Hartree-Fock predicts that Bi4Te3SeS2 (Cm) (remark: doubtful: it includes the strain energy of another functional's geometry) has an energy of mixing from Bi2Te2S and Bi2Se2S in the C2/m structure of 2.123 meV/atom.